Simulation summary

Within rev-vdW-DF2, ZrSSe (S-Zr-Se from the top) on SnS$_{2}$ in the AbC CbA stacking (site letters run upward, cations lowercase and anions uppercase, layers constrained to equal in-plane lattice constants) (remark: not checked against measurements) is found to have a Δφ (electrostatic potential in vacuum, above minus below) of -51.8 mV.
An O atom (bonded to 2 In and 2 Zn; 2.94 Å from the defect) at an O vacancy (charge +2; the missing O was bonded to 3 In and 2 Zn; nearest metals In at 2.3 Å, Zn at 2.5 Å, In at 2.5 Å, Zn at 2.5 Å and In at 2.6 Å) in amorphous multicomponent oxide with In, Ga and Zn cations in a mole ratio of 4:1:1 was studied in LAK on r²SCAN geometries (remark: such values missed their lab check; a learned potential made the glass; includes a lasting rearrangement of the glass), where its ¹⁷O quadrupole coupling C_Q (eQV_zz/h) equals -1.41 MHz.